| Compound | Symmetry | Method | Calculated band gap [eV] |
|---|---|---|---|
| BeSiP2 | I-42d | HSE06 | 1.85 |